Calculated properties

- amorphous InGaZnO4 cooled from the melt at 3 K/ps, O atom (neighbours Ga at 1.87 Å (which has 4 O), Zn at 2.12 Å (5 O), In at 2.19 Å (5 O), In at 2.33 Å (5 O); 2.49 Å from the defect) at interstitial H (charge -1; as H on metal; nearest metals In at 1.9 Å, In at 2.0 Å, Ga at 2.7 Å, Ga at 2.8 Å and Zn at 3.0 Å): r2SCAN (remark: such values missed their lab check; a learned potential made the glass; usually not the lowest form at this charge; the sign means little, as η is near 1) quadrupole coupling C_Q of ¹⁷O 3.27 MHz, field-gradient asymmetry η 0.94